DFT results

formula	space group	system	theory	hole effective mass (harmonic mean over directions) [m_0]	experimental value
zinc monoselenide	P6₃mc, #186	on the lattice of ZnS	PBE	0.281	unstrained ZnSe (zincblende, F-43m): hole mass 0.6 m_e (300 K)